DFT results

1. hydroxylated hexagonal La₂O₃(0001) (10.0 OH/nm²), Si atom (in Cl3Si; bonded to 3 Cl, and to O of the surface) of reacted SiCl4 (split into Cl3Si (on O) and Cl (on La)), surface coverage 0.83 nm⁻²: r2SCAN ΔSCF on r2SCAN+rVV10 geometries (remark: not checked against measurements; one of several forms of this termination; the surface is metastable, as it has a lower form; other products may be lower) Si 2p3/2 initial-state shift vs. Si bound to 4 Cl in SiCl₄(g) -2.55 eV